Simulation summary

Ni4CuGa3 (space group P4/mmm) was studied in r²SCAN, where its spectral width of the hyperbolic regime equals 0.00 eV and its mean imaginary part of the interband dielectric function from 800 to 2500 nm equals 20.

Within r²SCAN, SrAu9Sn2 (space group R-3m) is found to have a spectral width of the hyperbolic regime of 0.00 eV and a mean imaginary part of the interband dielectric function from 800 to 2500 nm of 50.

Within r²SCAN, orthorhombic AlZnPd2Sr2 (space group Ibam) is found to have a spectral width of the hyperbolic regime of 0.00 eV and a mean imaginary part of the interband dielectric function from 800 to 2500 nm of 32.

La4ZnGa3 (space group I4/mmm) was studied in r²SCAN, where its spectral width of the hyperbolic regime equals 0.00 eV and its mean imaginary part of the interband dielectric function from 800 to 2500 nm equals 34.

rhombohedral Ir8Y3Sr (space group R3m) was studied in r²SCAN, where its spectral width of the hyperbolic regime equals 0.00 eV and its mean imaginary part of the interband dielectric function from 800 to 2500 nm equals 60.

Within r²SCAN, monoclinic InCu2La8 (space group C2/m) is found to have a spectral width of the hyperbolic regime of 0.00 eV and a mean imaginary part of the interband dielectric function from 800 to 2500 nm of 54.

tetragonal Cu2Zr2Mg (space group P4/mbm) was studied in r²SCAN, where its spectral width of the hyperbolic regime equals 0.00 eV and its mean imaginary part of the interband dielectric function from 800 to 2500 nm equals 40.

tetragonal In4Pd3RhSr2 (space group P-4m2) was studied in r²SCAN, where its spectral width of the hyperbolic regime equals 0.00 eV and its mean imaginary part of the interband dielectric function from 800 to 2500 nm equals 44.

Within r2SCAN+rVV10, tetragonal ordered Cs0.5Li0.5Te (space group I-42d) is found to have a spectral width of the hyperbolic regime of 1.44 eV and a mean imaginary part of the interband dielectric function from 800 to 2500 nm of 0.38.

Within r²SCAN, LaYPd2Ga2 (space group P-3m1) is found to have a spectral width of the hyperbolic regime of 0.00 eV and a mean imaginary part of the interband dielectric function from 800 to 2500 nm of 34.

Pd2Zn5 (space group P4/mbm) was studied in r²SCAN, where its spectral width of the hyperbolic regime equals 0.00 eV and its mean imaginary part of the interband dielectric function from 800 to 2500 nm equals 19.

Within r²SCAN, tetragonal Pt2DySi2 (space group P4/nmm) is found to have a spectral width of the hyperbolic regime of 0.00 eV and a mean imaginary part of the interband dielectric function from 800 to 2500 nm of 22.

Within r²SCAN, Pd7Ge2Bi (space group I4/mmm) is found to have a spectral width of the hyperbolic regime of 0.00 eV and a mean imaginary part of the interband dielectric function from 800 to 2500 nm of 35.

monoclinic Ag3Mg7 (space group C2/m) was studied in r²SCAN, where its spectral width of the hyperbolic regime equals 0.00 eV and its mean imaginary part of the interband dielectric function from 800 to 2500 nm equals 52.

Within r²SCAN, tetragonal ZnRu2Mn (space group P4/mmm) is found to have a spectral width of the hyperbolic regime of 0.00 eV and a mean imaginary part of the interband dielectric function from 800 to 2500 nm of 52.

Within r²SCAN, CaPd2InGa (space group P4/nmm) is found to have a spectral width of the hyperbolic regime of 0.00 eV and a mean imaginary part of the interband dielectric function from 800 to 2500 nm of 38.